{"formula": "orthorhombic SrGd₂O₄(001) on orthorhombic perovskite BaTiO₃(010)", "xc": "r2SCAN+rVV10 with HSE06 band edges", "remark": "4f levels left out", "valence band offset ΔE_v (positive if lower in the substrate) [eV]": 0.658, "conduction band offset ΔE_c (positive if lower in the substrate) [eV]": 2.23}
{"formula": "hexagonal Si₃N₄(101̄0) on hexagonal AgCoO₂(0001)", "xc": "r2SCAN+rVV10 with HSE06 band edges", "valence band offset ΔE_v (positive if lower in the substrate) [eV]": -0.531, "conduction band offset ΔE_c (positive if lower in the substrate) [eV]": 2.46}
{"formula": "NaCl-type NaI(100) on tetragonal SnO₂(100)", "xc": "r2SCAN+rVV10 with HSE06 band edges", "valence band offset ΔE_v (positive if lower in the substrate) [eV]": 2.83, "conduction band offset ΔE_c (positive if lower in the substrate) [eV]": 4.45}
{"formula": "Pm-3m LaAlO3(110) on Fm-3m ZrO2(110)", "xc": "r2SCAN+rVV10 with HSE06 band edges", "valence band offset ΔE_v (positive if lower in the substrate) [eV]": -0.756, "conduction band offset ΔE_c (positive if lower in the substrate) [eV]": -0.882}